{"formula": "Ba2AlSiP", "sg": "P21/m", "case": "(010) surface, 13.0 Å film", "xc": "optPBE-vdW", "computed lowest direct band-gap energy E_dir [eV]": 0.389}
{"formula": "BeCN2", "sg": "I-4m2", "case": "B substituting for C, 1 in 9", "xc": "GGA-PBEsol", "ΔE_sub [eV]": 0.73}
{"formula": "chalcopyrite CuGaTe₂", "sg": "I4̄2d", "xc": "GW (G₀W₀@PBE)", "computed largest gap near EF [eV]": 1.043, "computed electronic gap between occupied and empty levels [eV]": 1.043, "measured": "band gap 1.24 eV (chalcopyrite)"}
{"formula": "AsIn₂Sb", "sg": "Cm", "case": "substitutional Ga on the In site (site 6 of 8), site fraction 1/24", "xc": "HISS+SOC", "remark": "doubtful: the k-mesh, or the interpolation on it, may be too coarse", "computed electronic gap between occupied and empty levels [eV]": 0.087}
{"formula": "Pb₃Se₄Sn₃Te₂", "sg": "Cm", "xc": "MACE-MPA-0 (machine-learned potential)", "formation energy [eV/atom]": -0.45}
{"formula": "LaMg₅Y₂", "sg": "I4/mmm", "case": "(100) face, 5.3 Å thin film", "xc": "GGA-PBEsol", "N(E) within ~0.2 eV of EF [states/eV per atom]": 1.187}
{"formula": "Ir₈Rh", "sg": "I4/mmm", "case": "(100) face, 16.2 Å thin film", "xc": "HISS", "computed Eg [eV]": 0.00}
{"formula": "As₂PdZr", "case": "(100)-oriented film, thickness ≈ 8 Å, indices referred to the ordered cell, Pt substituted for the outermost Pd", "xc": "HSE", "work function φ [eV]": 4.70}
{"formula": "Mo₂S₈TaV", "sg": "Pmm2", "case": "substitutional Cr on the Mo site (site 2 of 2), site fraction 1/4", "xc": "HSE06+D3(BJ)", "remark": "doubtful: the cells may be in different spin or electronic states, so their differences needn't come from the stated change", "N(E) within ~0.4 eV of EF [states/eV per atom]": 0.146}
{"formula": "Ge₂MgO₅", "sg": "C2/c", "case": "substitutional Al on the Ge site (4-fold site), site fraction 1/8", "xc": "DD-PBE0", "computed largest gap near EF [eV]": 4.129, "computed electronic gap between occupied and empty levels [eV]": 1.190, "total magnetization of the cell [μ_B]": 1, "highest spin magnetic moment among all atomic sites [μ_B]": 0.430}
{"formula": "Br₆CuPd", "sg": "C2/m", "case": "isolated sheet, 2 layers thick", "xc": "HSE12", "valence band maximum below the vacuum level [eV]": 7.36}
{"formula": "AlGa₂In₃N₆", "sg": "R3", "case": "substitutional Pb on the Ga site (site 1 of 2), site fraction 1/4", "xc": "SevenNet-l3i5 (machine-learned potential)", "ΔE_sub [eV]": 2.46}
{"formula": "L12 NbRu₃", "case": "substitutional Pd on the Ru site, site fraction 1/24", "xc": "SevenNet-0 (machine-learned potential)", "ΔE_sub [eV]": -0.29}
{"formula": "Co₄FeTa", "sg": "F4̄3m", "case": "substitutional Sc on the Ta site, site fraction 1/4", "xc": "HSE12s", "N(E) within ~0.4 eV of EF [states/eV per atom]": 0.368, "spin polarisation near the Fermi level [%]": -13.49, "total magnetization of the cell [μ_B]": 40.56, "highest spin magnetic moment among all atomic sites [μ_B]": 3.482}
{"formula": "CsCl-type AlPd", "case": "substitutional Ga on the Al site, site fraction 1/16", "xc": "r²SCAN+rVV10", "remark": "doubtful: it includes the strain energy of another functional's geometry", "ΔE_sub [eV]": 0.65}
{"formula": "BiN₂STi₄", "sg": "P6̄m2", "case": "neutral Ti vacancy (site 2 of 2), 32 atoms per supercell, pure elements as reference", "xc": "GGA-PBEsol", "remark": "doubtful", "defect formation energy [eV]": 2.02}